Simulation summary

C2H4 adsorbed on Ru(0001), with a quarter layer of O in hcp hollows (2×2), coverage 0.99 per nm², intact by rev-vdW-DF2 -> shortest C(adsorbate)-Ru(surface) bond length 2.29 Å